According to r2SCAN+U, LiCaVO4 [I212121] (gap: own, wavelength: 589, thickness: 500) has a birefringence value (Δn) at λ = 589 nm of 0.097 and a Vd of 17.6.

According to r2SCAN meta-GGA, LiCaP [P4/nmm] (gap: own, wavelength: 589, thickness: 500) has a birefringence value (Δn) at λ = 589 nm of 0.104.

At the r2SCAN+U level, CrWCl6 [P2/m] (gap: own, wavelength: 589, thickness: 500) shows a birefringence value (Δn) at λ = 589 nm of 0.242.